Compound & Symmetry & Case & Functional & Remark & N(E) within ~0.2 eV of E$_F$ [states/eV per atom] & ΔE vs. the undeformed cell [meV/atom] \\
\hline
orthorhombic Pt$_3$GeSi & Cmcm, No. 63 & -3% (001) biaxial strain & DFT (r2SCAN) & doubtful & 0.295 & 17.52 \\